PBEsol predicts that CaCl2 [Fm-3m] has an ε(0) of 9.8. In the lab, CaCl2 (deformed rutile, Pnnm) shows a static permittivity of 10.5.
PBEsol gives calcium zirconium trioxide (CaZrO3) [P4mm, No. 99] (on the lattice of PbZrO3) an ε(0) of 83.5. In the lab, unstrained CaZrO3 (Pnma) shows a static permittivity of 28 (ceramic, 293 K, at 5 GHz).
PBE predicts that thallous chloride (TlCl) [Fm-3m, No. 225] (+0.75% uniaxial strain along [001]) has an ε(0) of 24.7. Experimentally, unstrained TlCl (CsCl type, Pm-3m) has a static permittivity of 31.9 (infrared reflectivity oscillator fit).
PBEsol predicts that B1 lithium chloride has an ε(0) of 11.4. In experiments on LiCl (Fm-3m), the static permittivity is 11.05 (static).
LDA predicts that ZrPtGe [F-43m, No. 216] has an ε(0) of 20.6.
PBE predicts that CuAu-ordered InGaP2 [P-4m2, No. 115] (+1.5% biaxial strain in the (001) plane) (remark: doubtful) has an ε(0) of 15.0.
PBEsol gives AlBN2 [R3m, No. 160] (at 5 GPa) an ε(0) of 9.7.
PBE+D3(BJ) gives Mg2ZnCl6 [C2/m, No. 12] (on the lattice of Mg2CdCl6) an ε(0) of 7.1.
PBEsol predicts that α-hexaboron monoxide has an ε(0) of 6.4.
PBEsol predicts that Tl2MoO6 [P-31m] (on the lattice of In2MoO6) has an ε(0) of 56.5.
PBEsol predicts that 2H-silver aluminium oxide (+1.5% biaxial strain in the (0001) plane) has an ε(0) of 10.5.
LDA predicts that La2YAlO6 [R-3] has an ε(0) of 28.3.